Task: estimate the MACE-MPA-0 (machine-learned potential) result for a neutral N vacancy defect (next to 3 Si) in ordered Ge0.5Si2.5N4 [I-4] (supercell size: 28 atoms, reference: pure elements).
Answer: formation energy 4.32 eV

Task: estimate the LDA result for neutral Al on the Pt site in IrPtAl2 [P4/mmm] (supercell size: 32 atoms, reference: pure elements) (remark: doubtful: it includes the strain energy of another functional's geometry).
Answer: formation energy 1.85 eV

Task: estimate the PBE+D3(BJ) result for a neutral F interstitial in NbMoS2Se2 [P3m1] (under -0.8% of biaxial strain in the (0001) plane, 24-atom cell, from the pure elements).
Answer: formation energy -0.42 eV

Task: estimate the optB88-vdW result for a neutral Au vacancy defect in fluorite-type AuIn2 (24-atom supercell, In-rich conditions) (remark: doubtful: it includes the strain energy of another functional's geometry).
Answer: formation energy 0.06 eV